r2SCAN run on Ba3ZnSb2O9 (No. 194) finished: bulk elastic modulus = 115 GPa
r2SCAN+rVV10 run on LaY3Se4 (No. 221) finished: bulk elastic modulus = 84 GPa